Simulation summary

Task: estimate the ωB97M-V//r²SCAN+rVV10 result for the reaction HfCl4 → HfCl3* + Cl* at a full inhibitor layer of FC6H4NH2 (bound by FC6H4NH2 + OH* → C6H5NF* + H2O; 3.3 per nm²) on a-HfO$_2$ slab with 6.7 surface OH per nm² (A = 1.19 nm² per cell) (remark: not checked against measurements; one patch of a glass that a learned potential made).
Answer: reaction energy (from the separated reactants to the adsorbed products) -2.13 eV

Task: estimate the RPBE//r²SCAN+rVV10 result for the reaction SiMe2(nOct)(NMe2) → C12H28NSi* + H* (by C-H scission, with the H going to the surface's N; SiMe2(nOct)(NMe2) = (dimethylamino)dimethyl(octyl)silane) on bare (100) face of TiN (A = 1.78 nm² per cell) (remark: not checked against measurements).
Answer: reaction energy (from the separated reactants to the adsorbed products) 2.50 eV